Simulation summary

| compound | space group | case | method | remark | surface energy σ [J m⁻²] | observed |
|---|---|---|---|---|---|---|
| Cu (copper) | Fm-3m, no. 225 | (110) face, 6.2 Å slab | DFT (PBEsol) | doubtful: it includes the strain energy of another functional's geometry | 1.87 | Cu (Fm-3m): mean surface energy 1.78 J/m² |
| karrooite (magnesium dititanate) | - | (001) face, 15.0 Å slab | LDA+U | doubtful: it includes the strain energy of another functional's geometry | 1.74 | - |
| rock-salt calcium oxide | Fm-3m, no. 225 | (110) face, 3.4 Å slab | DFT (r2SCAN) | doubtful: it includes the strain energy of another functional's geometry | 1.37 | CaO (Fm-3m): mean surface energy 1.37 J/m² (powder, 296 K, surface enthalpy from heat of solution, heat of dissolution) |
| InAgPdLi | F-43m, no. 216 | (110) face, 6.8 Å slab | MACE-MPA-0 (machine-learned potential) | - | 0.83 | - |
| δ-titanium hydride | Fm-3m, no. 225 | (110) face, 13.9 Å slab | r²SCAN+rVV10 | doubtful: it includes the strain energy of another functional's geometry | 1.94 | - |
| β-NbNO | - | (001) face, 10.2 Å slab | DFT (PBE) | doubtful: it includes the strain energy of another functional's geometry | 1.23 | - |
| gamma′-AlCu3 | - | (100) face, 8.5 Å slab | PET-OMat-S (machine-learned potential) | - | 1.38 | - |
| MoWNb2 | Cmmm, no. 65 | (010) face, 6.8 Å slab | WC | doubtful: it includes the strain energy of another functional's geometry | 2.91 | - |
| L12 PtNi3 | Pm-3m, no. 221 | (111) face, 4.2 Å slab | revPBE | doubtful: it includes the strain energy of another functional's geometry | 1.58 | - |
| W3Ta | R-3m, no. 166 | (0001) face, 3.7 Å slab | PET-OMAD-S (machine-learned potential) | - | 3.47 | - |
| ThCr2Si2-type Ru2BaAs2 | - | (101) face, 7.9 Å slab | DFT (r2SCAN) | doubtful: it includes the strain energy of another functional's geometry | 1.34 | - |
| alpha-molybdenum diboride | - | (10-11) face, 10.2 Å slab | DFT (r2SCAN) | - | 0.92 | - |
| NiCu | P-6m2 | (11-20) surface, 6.2 Å film | DFT (PBEsol) | - | 2.36 | - |
| L12 ScIr3 | Pm-3m | (111) surface, 4.5 Å film | PET-MAD-S 1.6 (machine-learned potential) | - | 2.23 | - |
| Zn2SSe | P3m1, no. 156 | (11-20) face, 7.8 Å slab | DFT-LDA | doubtful: it includes the strain energy of another functional's geometry | 0.50 | - |
| Ga3As2Sb | Imm2, no. 44 | (010) face, 12.3 Å slab | PW91 | doubtful: it includes the strain energy of another functional's geometry | 0.58 | - |